amorphous In-Ga-O with In:Ga = 1:5, O vacancy (charge +1; the missing O was bonded to 3 Ga; nearest metals Ga at 1.7 Å, Ga at 1.9 Å, Ga at 2.3 Å, In at 3.5 Å and Ga at 3.7 Å)
functional: HSE06 on r2SCAN geometries
remark: not checked against measurements; a learned potential made the glass; this form is never the stable one in HSE06
overall ESR hyperfine broadening from In, Ga and H nuclei (standard deviation σ): 54.4 mT
rms width of the whole ESR spectrum from In, Ga and H hyperfine coupling with the dominant nucleus omitted: 23.8 mT
normalized participation ratio of the spin density (~180-atom cell): 0.038

amorphous Ga-Zn-O with Ga:Zn = 5:1, O vacancy (charge +1; the missing O was bonded to 2 Ga and 1 Zn; nearest metals Ga at 1.6 Å, Ga at 1.7 Å, Zn at 2.2 Å, Ga at 2.9 Å and Ga at 3.2 Å)
functional: r²SCAN
remark: not checked against measurements; a learned potential made the glass; this form is never the stable one in HSE06
overall ESR hyperfine broadening from In, Ga and H nuclei (standard deviation σ): 60.7 mT
rms width of the whole ESR spectrum from In, Ga and H hyperfine coupling with the dominant nucleus omitted: 35.1 mT
normalized participation ratio of the spin density (~170-atom cell): 0.048

amorphous Ga-Zn-O with Ga:Zn = 1:2, O vacancy (charge +1; the missing O was bonded to 1 Ga and 2 Zn; nearest metals Zn at 1.6 Å, Ga at 1.8 Å, Zn at 2.4 Å, Ga at 3.2 Å and Zn at 3.4 Å)
functional: r²SCAN
remark: not checked against measurements; a learned potential made the glass; this form is never the stable one in HSE06
overall ESR hyperfine broadening from In, Ga and H nuclei (standard deviation σ): 52.6 mT
rms width of the whole ESR spectrum from In, Ga and H hyperfine coupling with the dominant nucleus omitted: 1.1 mT
normalized participation ratio of the spin density (~160-atom cell): 0.052

In-Ga-Zn oxide (amorphous, 5:1:6 metal atomic ratio), O vacancy holding two H (charge +1; as one H on metal and a hydroxyl; the missing O was bonded to 2 In and 1 Ga; nearest metals Ga at 1.9 Å, In at 2.4 Å, In at 2.5 Å, Zn at 3.2 Å and Zn at 3.7 Å)
functional: LAK on r2SCAN geometries
remark: not checked against measurements; a learned potential made the glass; this form is never the stable one in HSE06
overall ESR hyperfine broadening from In, Ga and H nuclei (standard deviation σ): 696.6 mT
rms width of the whole ESR spectrum from In, Ga and H hyperfine coupling with the dominant nucleus omitted: 14.5 mT
normalized participation ratio of the spin density (~160-atom cell): 0.026

amorphous In-Zn-O with In:Zn = 1:2, O vacancy (charge +1; the missing O was bonded to 2 In and 2 Zn; nearest metals In at 1.8 Å, Zn at 2.0 Å, In at 2.6 Å, Zn at 3.0 Å and Zn at 3.0 Å)
functional: r²SCAN
remark: not checked against measurements; a learned potential made the glass; this form is never the stable one in HSE06
overall ESR hyperfine broadening from In, Ga and H nuclei (standard deviation σ): 272.5 mT
rms width of the whole ESR spectrum from In, Ga and H hyperfine coupling with the dominant nucleus omitted: 4.7 mT
normalized participation ratio of the spin density (~160-atom cell): 0.060

amorphous In-Ga-Zn oxide (In:Ga:Zn = 1:3:6), O vacancy (charge +1; the missing O was bonded to 1 In, 1 Ga and 2 Zn; nearest metals Ga at 1.9 Å, Zn at 2.0 Å, Zn at 2.3 Å, In at 2.8 Å and Ga at 3.5 Å)
functional: HSE06 on r2SCAN geometries
remark: not checked against measurements; a learned potential made the glass; this form is never the stable one in HSE06
overall ESR hyperfine broadening from In, Ga and H nuclei (standard deviation σ): 41.5 mT
rms width of the whole ESR spectrum from In, Ga and H hyperfine coupling with the dominant nucleus omitted: 8.4 mT
normalized participation ratio of the spin density (~150-atom cell): 0.051

amorphous InGaZnO4 (cooled at 270 K/ps), O vacancy (charge +1; the missing O was bonded to 1 In and 3 Zn; nearest metals In at 1.8 Å, Zn at 2.2 Å, Zn at 2.4 Å, Zn at 2.5 Å and Ga at 3.5 Å)
functional: HSE06 on r2SCAN geometries
remark: not checked against measurements; a learned potential made the glass; it may ionize in a larger cell; this form is never the stable one in HSE06
overall ESR hyperfine broadening from In, Ga and H nuclei (standard deviation σ): 373.0 mT
rms width of the whole ESR spectrum from In, Ga and H hyperfine coupling with the dominant nucleus omitted: 12.2 mT
normalized participation ratio of the spin density (~170-atom cell): 0.036

amorphous Ga-Zn-O with Ga:Zn = 1:1, interstitial H (charge 0; as H on metal; nearest metals Zn at 1.7 Å, Zn at 1.9 Å, Ga at 3.1 Å, Zn at 3.4 Å and Ga at 3.6 Å)
functional: LAK on r2SCAN geometries
remark: not checked against measurements; a learned potential made the glass; the structure isn't a minimum in HSE06; this form is never the stable one in HSE06
overall ESR hyperfine broadening from In, Ga and H nuclei (standard deviation σ): 12.5 mT
rms width of the whole ESR spectrum from In, Ga and H hyperfine coupling with the dominant nucleus omitted: 2.4 mT
normalized participation ratio of the spin density (~160-atom cell): 0.048